isolated slab with 2 metal-atom layers built from bulk P21/c HfO$_{2}$ in the (-111) orientation, H$_{2}$O coverage of 4 per 44 Å² on each side
functional: one-shot HSE06 on r2SCAN+rVV10 orbitals and geometries
remark: not checked against measurements; some molecules are loosely bound and turn easily; sensitive to the arrangement of H; the k-mesh can miss a band edge
ionisation energy (mean of both faces): 6.23 eV
electron affinity (mean of both faces): 0.65 eV
calculated band gap (counting any surface states): 5.58 eV